Simulation summary

formula; symmetry; case; method; thermal expansion anisotropy (α_max − α_min along the cell axes) from 300 K to 1200 K in MD with a DFT-corrected potential [ppm/°C]; magnitude of the mean CLTE, 300 K to 1200 K [ppm/°C]
hexagonal TbCuO2; P63/mmc; temperature: 1200; PET-OMat corrected by r²SCAN; 2.0; 5.4